{"compound": "MgSc4Y5(110) surface", "space_group": "P4/mmm", "system": "9.7 Å film", "method": "HSE06", "vacuum work function [eV]": 2.8}
{"compound": "In3Se4", "system": "neutral missing In atom (6-fold site) in a sheet, 28-atom cell", "method": "r2SCAN", "separation of the outermost nuclei along the surface normal [Å]": 9.700, "average outward movement of the atoms coordinating the defect site [Å]": 0.021, "maximum atomic displacement in the host lattice [Å]": 0.317}
{"compound": "AgHg2InS4", "space_group": "Cm", "method": "MS-PBEl", "remark": "doubtful: it includes the strain energy of another functional's geometry", "E_form [eV per atom]": -0.2}
{"compound": "Sc7Te", "space_group": "Cmcm", "system": "I substituting for Te, 1 in 4", "method": "r²SCAN+SOC", "DOS near E_F (about ±0.4 eV) [states/eV per atom]": 1.181}
{"compound": "PdSbTi6", "space_group": "Pm-3", "system": "Mg substituting for Ti, 4.17% Mg", "method": "HSE06", "DOS near E_F (about ±0.4 eV) [states/eV per atom]": 0.696}
{"compound": "ordered ZrSe0.25S1.75", "space_group": "R3m", "method": "GW (G₀W₀@r²SCAN)", "calculated VBM–CBM gap [eV]": 1.3}
{"compound": "Ag4AlAu2Cu2", "space_group": "Cm", "method": "HSE12", "DOS near E_F (about ±0.4 eV) [states/eV per atom]": 0.229, "alloy formation enthalpy from the Cm parent compounds Ag4Au4Al and Cu4Ag4Al [meV per atom]": -15.91}
{"compound": "CdHgMgTe4Zn", "space_group": "I-4", "method": "MACE-MPA-0+D3(BJ) (machine-learned potential)", "E_form [eV per atom]": -0.4}
{"compound": "Mo4Ti(0001) surface", "space_group": "R-3m", "system": "4.5 Å film", "method": "HSE06", "DOS near E_F (about ±0.2 eV) [states/eV per atom]": 0.951}
{"compound": "AlC2Ta2Zr3", "space_group": "P3m1", "system": "Ga substituting for Al, 1 in 4", "method": "r2SCAN", "energy of substitution [eV]": -0.1}
{"compound": "AgCa4Mg", "space_group": "P4/mmm", "system": "neutral Ag self-interstitial, 24-atom cell, from the pure elements", "method": "HSE06", "remark": "doubtful: it includes the strain energy of another functional's geometry", "formation energy E_f [eV]": 0.3}
{"compound": "Au4Ge3Sr2Zn", "space_group": "P-4m2", "system": "neutral missing Au atom (site 3 of 3), 30-atom cell", "method": "r2SCAN", "average outward movement of the atoms coordinating the defect site [Å]": -0.263, "maximum atomic displacement in the host lattice [Å]": 0.473}
{"compound": "K2NaIrH6", "space_group": "Fm-3m", "system": "Ti substituting for Ir, 1 in 4", "method": "DD-PBE0", "calculated HOMO-LUMO gap [eV]": 4.364, "total spin magnetic moment of the cell [μ_B]": 1, "maximum local spin moment [μ_B]": 0.868}
{"compound": "Cd3Mg2STe4", "space_group": "Cm", "system": "Cu substituting for Cd (site 1 of 3), 1 in 9", "method": "DD-PBE0", "calculated maximum bandgap in the neighbourhood of the Fermi energy [eV]": 1.315, "maximum local spin moment [μ_B]": 0.164}
{"compound": "Ag2ZnGeTe4", "space_group": "I-4", "system": "As substituting for Te, 1 in 16", "method": "MACE-MPA-0 (machine-learned potential)", "energy of substitution [eV]": 0.7}
{"compound": "ordered Cs0.2Rb0.8I(11-20) surface", "space_group": "R-3m", "system": "10.4 Å film", "method": "SG4", "calculated minimum vertical band gap [eV]": 3.531}
{"compound": "CoInNi2Sb", "space_group": "P-6m2", "method": "PBEsol", "bulk modulus B_0 [GPa]": 148}
{"compound": "As2MnNiSr(100) surface", "space_group": "I-4m2", "system": "8.0 Å film", "method": "PBEsol", "mean nearest-neighbour distance [Å]": 2.481, "distance between the top and bottom atomic planes of the slab [Å]": 6.471, "shortest interatomic distance d_min [Å]": 2.269}
{"compound": "Ti4CuBi2", "space_group": "C2/c", "system": "neutral Bi vacancy, 28-atom cell, from the pure elements", "method": "PBEsol", "formation energy E_f [eV]": 3.1}
{"compound": "MgSb2Zr(10-10) surface", "space_group": "P-3m1", "system": "10.6 Å film", "method": "r2SCAN", "surface energy γ [J/m2]": 0.8}
{"compound": "AlLa2Ni4P3", "space_group": "P-4m2", "system": "Ga substituting for Al, 1 in 4", "method": "r2SCAN", "a [Å]": 4.029, "c lattice constant [Å]": 9.633, "average distance from the dopant site to its 4 nearest neighbors [Å]": 2.367, "relative change in mean atomic volume [%]": 0.068}
{"compound": "CoMn2Zn(110) surface", "space_group": "P4mm", "system": "4.0 Å film", "method": "v2-sregTM", "vacuum work function [eV]": 4.6}
{"compound": "GaRh6Sc5", "space_group": "Immm", "system": "neutral missing Sc atom (site 3 of 3), 24-atom cell, from the pure elements", "method": "LDA", "remark": "doubtful: it includes the strain energy of another functional's geometry", "formation energy E_f [eV]": 4.0}
{"compound": "LaMg2Zn4", "space_group": "I4/mmm", "method": "BEEF-vdW", "remark": "doubtful: it includes the strain energy of another functional's geometry", "E_form [eV per atom]": -0.2}
{"compound": "HfZrIr4Zn2", "space_group": "I-4m2", "method": "MACE-MPA-0 (machine-learned potential)", "Hill shear modulus [GPa]": 62.86, "Young's modulus E in the Hill approximation [GPa]": 171.3, "elastic constant C11 [GPa]": 304.2, "elastic constant C12 [GPa]": 136.4, "elastic constant C13 [GPa]": 195.3, "elastic constant C33 [GPa]": 217.3}
{"compound": "AgS2", "space_group": "Pa-3", "method": "vdW-DF-cx", "DOS near E_F (about ±0.4 eV) [states/eV per atom]": 0.476}
{"compound": "FeGeMn2", "space_group": "F-43m", "method": "PBEsol", "remark": "doubtful; without LO-TO splitting", "highest optical phonon frequency at Γ [cm⁻¹]": 298}
{"compound": "Co3FeNi2", "space_group": "P3m1", "method": "HSE06", "remark": "doubtful: it includes the strain energy of another functional's geometry", "E_form [eV per atom]": 0.0}
{"compound": "Ti3Ir2CuGaAl2", "space_group": "Amm2", "system": "neutral Ti-on-Ir antisite, 27-atom cell", "method": "HSE06", "DOS near E_F (about ±0.4 eV) [states/eV per atom]": 0.374}
{"compound": "CoSiTi", "space_group": "P-62m", "system": "Au substituting for Si (next to 6 Co and 3 Ti), 11.1% Au", "method": "OFR2", "remark": "doubtful: the average over energy may be far from the value at the Fermi level itself, and can even change the other way", "DOS near E_F (about ±0.4 eV) [states/eV per atom]": 0.718}
{"compound": "Bi2Ca2Se5", "space_group": "P-3m1", "system": "Cd substituting for Bi, 1 in 8", "method": "HSE06+D3(BJ)", "remark": "doubtful: it includes the strain energy of another functional's geometry", "energy of substitution [eV]": 0.7}
{"compound": "As2Sr3", "space_group": "P-3m1", "method": "PET-OMat-S (machine-learned potential)", "remark": "doubtful: it relaxed to a cell whose proportions differ from the given one's by over 8%", "Hill shear modulus [GPa]": 13.01, "Young's modulus E in the Hill approximation [GPa]": 33.69, "elastic constant C11 [GPa]": 59.13, "elastic constant C12 [GPa]": 26.84, "elastic constant C13 [GPa]": 26.32, "elastic constant C33 [GPa]": 22.52}